Simulation summary

[SG4] SrAu2Zn2 (space group Cmme), Ga substituting for Zn (4-fold site), 1 in 12: average DOS within approximately ±0.4 eV of the Fermi level = 0.433 states/eV per atom
[hybrid DFT (HSE06)] Rb2Ag2HfS4 (space group C222), Sb substituting for Hf, 1 in 4: lattice constant a = 6.171 Å, lattice parameter b = 13.65 Å, unit-cell parameter c = 6.142 Å, average distance from the dopant site to its 4 nearest neighbors = 2.490 Å, per-atom volume change ΔV/V_0 = 1.116 %
[MACE-MPA-0 (machine-learned potential)] SnSe (tin monoselenide) (space group I4/mmm), substitutional S on the Se site, 1/18 substitution: substitution energy E_sub = 0.00 eV
[vdW-DF-cx] ordered FeCoSi₀.₂₅Ge₀.₇₅ (space group Pm) (remark: doubtful: it includes the strain energy of another functional's geometry): formation energy from the elements = -0.17 eV/atom